Compound, Symmetry, Method, Result
BaSc(BO3)2, C2/c, r²SCAN, electric field gradient Vzz at Ba 6.30 ×10²¹ V/m²; barium electric field gradient (EFG) asymmetry parameter 0.15; Ba NQCC (absolute value) 36.0 MHz; position of the highest-frequency peak in the barium NQR spectrum 18.1 MHz; electric field gradient Vzz at Sc -2.37 ×10²¹ V/m²; scandium electric field gradient (EFG) asymmetry parameter 0.47
TlCr2Cl6, P21/m, r2SCAN+U+rVV10, mean Tl Bader volume 32.8 Å³; mean Cr Bader volume 10.1 Å³; mean Cl Bader volume 29.5 Å³
CuIrO4, Cmmm, HSE06, calculated energy band gap 0.0 eV
TlAlCl4, Pnma, r2SCAN+rVV10, average Bader charge of Tl 0.82 e; average Bader charge of Al 2.46 e; average Bader charge of Cl -0.82 e